We ran PBEsol+U+SOC on Cr2AsPS8 in Cm (remark: doubtful: it includes the strain energy of another functional's geometry) and found that its energy of mixing from CrPS4 and CrAsS4 in the C2/m structure is 2.300 meV/atom.